Within r2SCAN+rVV10, the etch step (*Ge)2(*GeF)GeF + Br(g) → (*Ge)2GeBrF + *GeF• (Br• breaking the Ge-Ge dimer bond) on Ge(100) 2×1 with both atoms of every dimer bearing one F (1.28 nm² cell) is found to have a bond distance of the new Ge–Br bond in the final state of 2.31 angstrom.